Simulation summary

## gas-phase abstraction Co(Me-amd)2 + H → Co(CH3NC(CH2)NCH3)(Me-amd) + H2, Me-amd: N,N'-dimethylacetamidinate
ωB97M-V//ωB97X-D3(BJ) results
remark: this method missed its lab check on transition metals' reaction enthalpies; a ground state's spin is unsure
enthalpy change of the reaction at 298 K: -21.6 kJ mol⁻¹
molar Gibbs energy change on reaction at 100 °C and a pressure of 1 bar: -29.1 kJ mol⁻¹
molar Gibbs energy change on reaction at 200 °C and a pressure of 1 bar: -31.7 kJ mol⁻¹
molar Gibbs energy change on reaction at 300 °C and a pressure of 1 bar: -34.4 kJ mol⁻¹
molar Gibbs energy change on reaction at 400 °C and a pressure of 1 bar: -37.3 kJ mol⁻¹

## Si_N-doped cubic BN (F-43m) at 3.12% N-site occupancy (2.7×10^21 cm^-3), periodic dopant array, charge state q = 0, cell fixed to the undoped r2SCAN lattice, local symmetry 3m, no SOC
LAK on r2SCAN geometries results
remark: not checked against measurements; another form is close in energy, and other methods may prefer it
shift on doping of the fourth-lowest level into which the valence band edge splits (majority spin): 1.653 eV
spectral weight of the fourth-lowest level into which the valence band edge splits (majority spin): 16 %

## Al₃Hf (I4/mmm, tetragonal), unsupported (101) film with a thickness of 1.16 nm, made, D022, 13 layers thick, both faces Al-terminated, termination plane 0.90 Å over the next Al layer, T = 300 K, conduction along [010], decomposed within atom-centred spheres
r2SCAN results
remark: partly reconstructed from the ideal cut
layer-resolved ballistic conductance fraction (layer 1 from the top, Al plane): 6.0 %
layer-resolved ballistic conductance fraction (layer 2 from the top, Al plane): 2.2 %
layer-resolved ballistic conductance fraction (layer 3 from the top, Hf plane): 23.1 %
layer-resolved ballistic conductance fraction (layer 4 from the top, Al plane): 2.8 %
layer-resolved ballistic conductance fraction (layer 5 from the top, Al plane): 2.7 %
layer-resolved ballistic conductance fraction (layer 6 from the top, Al plane): 2.3 %

## amorphous oxide with a metal composition of In:Ga:Zn = 1:3:6, O atom (bonded to 1 In, 1 Ga and 1 Zn; 2.91 Å from the defect) at interstitial H (charge -1; as H on metal; nearest metals Ga at 1.6 Å, Ga at 2.0 Å, Ga at 2.9 Å, In at 3.0 Å and Zn at 3.3 Å)
LAK on r2SCAN geometries results
remark: such values missed their lab check; a learned potential made the glass; usually not the lowest form at this charge
NQCC C_Q for ¹⁷O: 4.41 MHz

## TS2 of H₂SO₅-mediated oxidation of the Si-Si bond in the SiH₂(OH)-SiH₃ cluster (silicon model) in aqueous solution, 3 further explicit waters, etchant at 1 mol/L, its parts already together, multistep oxidation; at this point: Si-O forms, Si-Si breaks, O-O breaks and 2 H transfers
ωB97M-V/SMD//B3LYP-D4 results
WBI(Si–Si_leaving): 0.71
IAO atomic charge at the Si centre: 0.95 e
q_IAO(leaving Si): 0.42 e

## an As dangling bond (backed by three Ga) near the interface of HfO2 on GaAs(110), 1.2 Å into the GaAs from interface 2, the lower (110) face of GaAs against HfO2, total charge 0, reaction: As• + NH3 → As-NH2 + H
RPBE results
remark: one path at one site in one model; the released atom ends up bonded, not free; not checked against measurements
energy change from the isolated neutral dangling bond and gaseous NH₃ to the initial state: 0.67 eV
final-state energy on the reaction path, measured from the unreacted neutral dangling bond and isolated NH₃: 2.38 eV

## a-In-Ga-O (cation ratio In:Ga = 1:1), hydroxyl's O at interstitial H (charge +1)
r2SCAN ΔSCF results
remark: a learned potential made the glass; without the cell's charged background, about 0.2 eV higher per unit of positive charge; some sites include a lasting rearrangement of the glass
average O 1s binding energy of the 9 sites bonded to 1 In and 1 Ga minus the average for O in the defect-free film: 1.25 eV

## clean β-Ga₂O₃(010) surface, surface O atom (bonded to 2 Ga, and to Si of the adsorbate; 0.9 Å above the adsorbate-free surface's top heavy atom) beside reacted SiHMe3 (split into C3H9Si (on O) and H (on Ga)), surface coverage 0.73 nm⁻²
r2SCAN on r2SCAN+rVV10 geometries results
remark: the surface is metastable, as it has a lower form; other products may be lower
net Bader charge of the oxygen atom in the ground state: -1.44 e
atoms-in-molecules (AIM) charge on O with the core vacancy present and its charge counted: -0.87 e

## the reaction Ti(CH3)2(Cp)* → Ti(CH3)2* + (Cp)* on N/Ti-terminated TiN(100)
r2SCAN+rVV10//rev-vdW-DF2 results
remark: the same calculation in rev-vdW-DF2 missed its lab check; the saddle has no imaginary mode on a rigid slab
forward activation barrier from the adsorbed reactant: 1.75 eV

## monoclinic ZrO₂ (P2₁/c, monoclinic), N-N pair (N_O–N_O), charge -1, spin 1/2, on the O site with 4 Zr at a mean 2.21 Å and the O site with 4 Zr at a mean 2.21 Å, about Ci symmetry, nucleus: Zr with 5 O at 2.07 to 2.30 Å and 2 N at 2.12 to 2.26 Å, 2.12 Å from the atom with the most spin, mean of 2 alike
HSE06 results
remark: this charge is never the stable one; the isotropic part is numerically unsure by about 3 MHz; the isotropic part lacks core polarization
isotropic component of the ⁹¹Zr hyperfine tensor: 11.3 MHz

## H in place of one Si atom 0.3 Å below the Si-terminated C49-TiSi2(021) surface, axes a < c < b, H sits at the side of the vacancy, whose formation is included
rev-vdW-DF2 results
remark: the real surface would probably be partly covered by its own adatoms
vertical position of H above the clean surface's outermost atoms: 0.34 Å
H displacement from the ideal lattice site: 2.40 Å
H–Si nearest-neighbour distance: 1.64 Å
H–Ti nearest-neighbour distance: 1.96 Å
q_Bader(H): -0.58 e
maximum atomic displacement d_max in the host: 0.10 Å

## wurtzite ZnO (P6₃mc, hexagonal), vacancy-Ag pair (V_Zn–Ag_Zn), spin state with total moment 1 μB for defect charge 0 and 0 μB for defect charge -1
HISS results
remark: a lower electronic state was found; from an extrapolated curve; such barriers missed their lab check, and real ones can be far lower
classical h⁺ capture barrier (CCD curve crossing, q_initial = -1): 0.03 eV

## [11̄0]-axis Σ11 (113) symmetric tilt CSL boundary with manganese solute atoms in body-centred cubic molybdenum, substitutional (Mo replaced), solute loading 3.04 atoms per nm²
PBEsol + Landauer transport results
remark: the same calculation in r2SCAN missed its lab check on pure metals' clean boundaries; the functionals differ widely on the added resistance; what a magnetic solute adds depends strongly on the functional; the functionals differ on the solute's moment; may not be converged; its magnetic state is unsure
RA_↑: 1.74 fΩ m²
specific resistance, ↓ spin channel only: 1.74 fΩ m²

## hydroxylated (111)-oriented slab of bixbyite Y₂O₃ with 3.1 bridged OH groups per nm², surface Y atom (bonded to 5 O, and to Cl of the adsorbate; 1.5 Å below the adsorbate-free surface's top heavy atom; one of 3 alike) beside the adsorbed product of the step O-H* + TiCl4 → O-TiCl3* + HCl, surface coverage 0.52 nm⁻²
HSE06 ΔSCF on r2SCAN+rVV10 geometries results
remark: its lab check passed, but had no case like this; its calibration, in a metal, may not carry over; the product may have lower forms; less sure for a transition metal in a compound
BE(Y 3d5/2) relative to E_vac of the surface prior to adsorption (single-line experimental calibration): 160.42 eV

## Ni (Fm-3m), Zn on Ni's site next to a vacancy of Ni, in the lowest form on its migration path
PBEsol results
remark: the same calculation in RPBE missed its lab check
defect relaxation volume: -1.8 Å^3

## GaN(0001) (0.75 ML OH + 0.25 ML H₂O, occupying all Ga top sites), etch step *Ga + *OH + HBr(g) → *Ga-Br + H2O(g) (HBr turning OH into H2O), 1.05 nm² slab cell
HSE06-D3(BJ)//r2SCAN+rVV10 results
remark: not checked against measurements; a higher saddle may lie on the way; other bonds change too; the polar slab has an unscreened field; the saddle covers only a later part of the step; the saddle covers only part of the step; the saddle may be that of another motion; the surface is metastable, as it has a lower form
barrier for the reverse step, starting from the adsorbed products: 0.10 eV

## hafnon (HfSiO₄), Ti-B pair (Ti_Hf–B_Si), charge -1, C2v symmetry, local vibrational mode: the 2nd highest of 4, in a phonon gap
r2SCAN results
remark: its lab check passed, but had no case like this
Δω_harm (¹¹B→¹⁰B at defect B): 15.1 cm^-1

## amorphous Hf2Si2O5N2, reaction Hf-N + HCl → Hf-Cl + H-N of one molecule with one Hf-N bond, at one 2.12 Å bond picked for a low transition state, with the attacked Hf bonded to 3 O and 2 N, and the leaving N to 1 Si and 2 Hf at angles of 99° and 135° to the bond
transition-state theory on r2SCAN+rVV10 results
remark: not checked against measurements; a learned potential made the glass; the search is unsure in glasses with a metal; the attacked bond doesn't fully break; no tunnelling or back reaction
log10 of the rate constant in s⁻¹ from the pre-reaction complex at 400 °C: 9.8
common logarithm of the rate per bond in s⁻¹ at sorption equilibrium with 1 bar of gas at 400 °C: 0.1
log10 of the rate constant in s⁻¹ from the pre-reaction complex at 900 °C: 11.0
common logarithm of the rate per bond in s⁻¹ at sorption equilibrium with 1 bar of gas at 900 °C: 2.4

## amorphous phase of InGaZnO₄ (3 K/ps quench), Ga atom (bonded to 4 O; 2.44 Å from the defect) at an O vacancy (charge 0; the missing O was bonded to 2 In and 1 Ga; nearest metals In at 1.4 Å, In at 2.3 Å, Ga at 2.4 Å, In at 3.1 Å and Zn at 3.2 Å)
r2SCAN results
remark: not checked against measurements; a learned potential made the glass; with the core hole its sign may differ
ΔE_B(Ga 1s, initial state) with respect to the pristine-film Ga average: 0.23 eV
initial-state ΔBE(Ga 1s) vs. the same atom without the defect: 0.49 eV

## a free-standing (001) film of 6 cation layers cut from antipolar orthorhombic (Pbca) HfO2, indexed on a 10.0 × 5.2 × 5.0 Å cell, bare, doped with 2 Gd for Hf and 1 O vacancy per 52 Å² cell, dopants in the middle layers
one-shot HSE06 on r2SCAN+rVV10 orbitals and geometries results
remark: not checked against measurements; includes a rearrangement of a face
dissolution energy of bixbyite Gd₂O₃ with displaced host cations forming monoclinic HfO₂: 0.336 eV per Gd

## a-In-Zn-O (cation ratio In:Zn = 1:2), In atom (with a share of the trapped electrons; neighbours O at 2.07, 2.08 and 2.32 Å; nearest metal In at 2.79 Å; 3.04 Å from the defect) at interstitial H (charge -1; as a hydroxyl; nearest metals Zn at 2.3 Å, Zn at 2.4 Å, In at 2.8 Å, Zn at 3.0 Å and In at 3.0 Å)
r2SCAN ΔSCF results
remark: not checked against measurements; a learned potential made the glass; it may ionize in a larger cell; metals trap two of the electrons, and in HSE06 such forms are almost never as stable as charge +1; without the cell's charged background, about 0.2 eV higher per unit of positive charge
In 3d XPS binding energy shift vs. the mean over In atoms in the defect-free film: -0.24 eV

## Al (Fm3̄m, cubic), Br at an interstitial site, most stable position, Br coordination: 4 Al, Br source: Br₂(g)
r2SCAN results
remark: not checked against measurements; the small cell strains the interstitial, raising its energy
dissolution energy neglecting zero-point vibrations: 4.88 eV
zero-point-corrected energy of solution ΔE_sol: 4.91 eV

## ZnS (F4̄3m, cubic), substitutional O on the S site at a perfect screw dislocation, Burgers vector 1/2⟨110⟩, line along ⟨110⟩, core structure: shuffle set, in the middle of a six-membered ring, one defect per 15.2 Å of line
dielectric-dependent r2SCAN hybrid on r2SCAN geometries results
remark: the same calculation in r2SCAN missed its lab check in Si; the core shifts or is rebuilt, so it depends on the defects' spacing
defect–dislocation binding energy for q = 0, positive for attraction: 0.50 eV

## diamond cubic Si, Co-Ga pair (Coᵢ–Ga_Si), charge 0, spin 1, about C3v symmetry, nucleus: Si with 4 Si at 2.35 to 2.36 Å, 4.55 Å from the atom with the most spin, mean of 3 alike
r2SCAN on HSE06 geometries results
remark: the isotropic part lacks core polarization
²⁹Si isotropic hyperfine coupling constant: -4.23 MHz
²⁹Si dipolar hyperfine coupling T (A∥ = a_iso + 2T): -0.61 MHz